V5Si (Cmmm), (100) facet, 4.1 Å thick layer by r²SCAN+D3(BJ) -> density of states within about 0.2 eV of the Fermi level 1.166 states/eV per atom
L12 Pt3Fe, Pt-site Sc, 8.33% Sc-doped by DFT (r2SCAN) (remark: not the ground state) -> lattice constant a 3.907 Å, mean distance from the doped site to its 12 nearest neighbours 2.782 Å, change in volume per atom 1.294 %
Pb4S3Se (P21/m) by MS0 -> calculated band gap 0.60 eV
Tl4HgS2 (P-1) by DFT (PBEsol) (remark: doubtful: it relaxed to a cell whose proportions differ from the given one's by over 8%) -> energy of formation -0.23 eV/atom
IrFe3 (Pmmn), (100) facet, 4.0 Å thick layer by PBEsol+SOC -> density of states within about 0.2 eV of the Fermi level 1.697 states/eV per atom, largest spin moment on one atom 2.473 μB, largest orbital moment on one atom, in size 0.129 μB
Mg17Ba2 (R-3m), neutral vacant Mg site (10-fold site), 38-site supercell, μ_Ba at the Ba-rich limit by PBEsol+D3(BJ) (remark: doubtful: it includes the strain energy of another functional's geometry) -> defect formation energy 1.16 eV
CdCuAgSiS4 (I-4), S-site Sb, 1 in every 16 substituted by DFT (PBEsol) (remark: doubtful) -> net spin moment of the cell 0.333 μB, largest spin moment on one atom 0.057 μB
MgCuZn2Se4 (I-42m), (100) surface, 11.2 Å film by DFT (r2SCAN) -> electron affinity 3.84 eV